Calculated properties

Task: estimate the r²SCAN result for Li3Mo4N3O5 (space group C2/m) (gap: HSE06, wavelength: 589, thickness: 500).
Answer: calculated Kane parameter Ep for the transition across the lowest direct bandgap 0.85 eV

Task: estimate the r2SCAN+U result for AsMoO4 (space group Pna21) (gap: HSE06, wavelength: 589, thickness: 500).
Answer: calculated Kane parameter Ep for the transition across the lowest direct bandgap 0.07 eV